## SrCaAsBr in R3m
DFT (PBEsol) results
lowest zone-center optical phonon frequency (negative if imaginary): 67.54 1/cm
average electronic part of the relative permittivity: 6.178
lattice thermal conductivity at room temperature, averaged over x, y and z: 1.313 W/mK
κ_L (⊥ c, 300 K): 1.490 W/mK
lattice thermal conductivity parallel to c (300 K): 0.958 W/mK
mean κ_lat of the monoisotopic crystal at room temperature: 1.321 W/mK

## rhombohedral Mg3Cu4S5Se2 in R3m, No. 160
MACE-MPA-0 (machine-learned potential) results
G_H: 13.10 GPa
aggregate Young's modulus Y (VRH): 36.44 GPa
c11: 79.03 GPa
c12: 45.89 GPa
c13: 39.31 GPa
c33: 95.88 GPa